First-principles data

According to HSE06+D3, orthorhombic Cs3LiAg2TeS2 in Cmcm has a net moment of 0.00 μB per atom. At the r2SCAN+rVV10 level, tetragonal SrMgSi2S6 in I4/mcm shows a net moment of 0.00 μB per atom. According to r²SCAN, tetragonal BaCuSF in P4/nmm has a net moment of 0.00 μB per atom. At the r²SCAN level, orthorhombic Ho2Pt intermetallic in Pnma (remark: 4f moments left out) shows a net moment of 0.00 μB per atom. At the r2SCAN+rVV10 level, Mn2GeTe4 in Pnma shows a net moment of 0.00 μB per atom. According to r²SCAN, rhombohedral hafnium tin carbide Hf3Sn2C2 in R-3m has a net moment of 0.00 μB per atom. At the r²SCAN level, monoclinic Sb2O5 in C2/c shows a net moment of 0.00 μB per atom. At the r²SCAN level, trigonal nickel copper tin antimonide Ni2Cu5Sn4Sb4 in P-3m1 shows a net moment of 0.00 μB per atom. According to r²SCAN, orthorhombic Ba2PN3 in Cmcm has a net moment of 0.00 μB per atom. At the r²SCAN level, cubic K2Sn2O3 shows a net moment of 0.00 μB per atom. According to r²SCAN, tetragonal cobalt iron nitride CoFeN2 in P-4m2 has a net moment of 0.26 μB per atom. According to r2SCAN+rVV10, tetragonal cesium yttrium telluride CsYTe4 in I4/mcm has a net moment of 0.00 μB per atom. According to r²SCAN, Sr3Pr4O9 in C2/m (remark: 4f moments left out) has a net moment of 0.00 μB per atom. At the r²SCAN level, monoclinic iridium indium antimonide IrIn31Sb32 in Cm shows a net moment of 0.00 μB per atom. According to r²SCAN, tetragonal nickel palladium tin silicide NiPd4SnSi in P4/mmm has a net moment of 0.00 μB per atom. At the HSE06 level, monoclinic BaSrAl2Ge2N6 in Pc shows a net moment of 0.00 μB per atom. According to r²SCAN, monoclinic LiHf2Ti4C3S6 in C2/m has a net moment of 0.00 μB per atom. According to r²SCAN, orthorhombic HgZn3Si4As8 in P2221 has a net moment of 0.00 μB per atom. At the r²SCAN level, orthorhombic iron aluminum boride Fe4AlB4 in Immm shows a net moment of 0.76 μB per atom. According to r²SCAN, Li2Pr2Ge3 in Cmcm (remark: 4f moments left out) has a net moment of 0.00 μB per atom. According to r²SCAN, AuGaAl in F-43m has a net moment of 0.00 μB per atom. At the r²SCAN level, MgAu2HfO4 in C2/c shows a net moment of 0.00 μB per atom. At the PBEsol level, Y2Sc2HfN5 in R-3m shows a net moment of 0.00 μB per atom. At the r2SCAN+rVV10 level, γ-CuI in F-43m shows a net moment of 0.00 μB per atom.